Computed values

Ge3 Y1 (Cmcm, No. 63) by r2SCAN meta-GGA -> highest Γ-point phonon frequency without LO–TO splitting 257 cm-1, frequency of the lowest-lying optical mode 56 cm-1, frequency of Y vibrating in phase with its periodic images 146.8 cm-1
Zn3BeTe4 (I-42m), temperature: 900, bands: hse06, carriers: holes, doping: 19 by strained cells' stresses (r2SCAN+rVV10) -> AMSET input longitudinal modulus 93 GPa